We ran rVV10 on C5FeTe5 in C2/c and found that its volume is 27.3 Å³/atom. When MgVI₄ in P2/m is calculated with vdW-DF-cx, the volume is 31.8 Å³/atom.